{"formula": "LiPd3Sr3", "sg": "#63", "xc": "PET-MAD-S 1.6 (machine-learned potential)", "formation energy [eV per atom]": -0.57}
{"formula": "MgRh4Se8", "sg": "#216", "xc": "LDA", "remark": "doubtful: it includes the strain energy of another functional's geometry", "formation energy [eV per atom]": -0.45}
{"formula": "Al2Cu2PdPt3", "sg": "#42", "xc": "r2SCAN", "formation energy [eV per atom]": -0.71}
{"formula": "As2BaCrCu", "sg": "#119", "xc": "WC", "remark": "doubtful: it includes the strain energy of another functional's geometry", "formation energy [eV per atom]": -0.57}
{"formula": "Ge2O3Se", "sg": "#4", "xc": "MACE-MPA-0 (machine-learned potential)", "formation energy [eV per atom]": -1.33}
{"formula": "Mo2VSe6", "sg": "Cm", "xc": "r2SCAN+rVV10", "remark": "doubtful: it includes the strain energy of another functional's geometry", "formation energy [eV per atom]": -0.75}
{"formula": "GaHf2Zn2", "sg": "#65", "xc": "PET-MAD-S 1.6 (machine-learned potential)", "formation energy [eV per atom]": -0.34}
{"formula": "GePtTe", "sg": "#29", "xc": "r2SCAN", "formation energy [eV per atom]": -0.49}
{"formula": "Cu2O4Zn", "sg": "#227", "xc": "SevenNet-l3i5 (machine-learned potential)", "formation energy [eV per atom]": -0.67}
{"formula": "Ca5GaZn4", "sg": "#123", "xc": "r2SCAN+SOC", "remark": "doubtful: it includes the strain energy of another functional's geometry", "formation energy [eV per atom]": -0.28}
{"formula": "ScSe4Y4", "sg": "#87", "xc": "SCAN+rVV10", "remark": "doubtful: it includes the strain energy of another functional's geometry", "formation energy [eV per atom]": -1.71}
{"formula": "NbPt5Ta3", "sg": "#44", "xc": "vdW-DF-cx", "remark": "doubtful: it includes the strain energy of another functional's geometry", "formation energy [eV per atom]": -0.52}
{"formula": "IrSnZr", "sg": "#62", "xc": "LDA", "remark": "doubtful: it includes the strain energy of another functional's geometry", "formation energy [eV per atom]": -0.60}
{"formula": "half-Heusler AuBiCa", "xc": "r2SCAN+SOC", "formation energy [eV per atom]": -0.80}
{"formula": "Ag7InSn2", "sg": "#12", "xc": "PET-OMat-S (machine-learned potential)", "formation energy [eV per atom]": -0.01}
{"formula": "BiO6Sr3", "sg": "#148", "xc": "r2SCAN", "formation energy [eV per atom]": -2.15}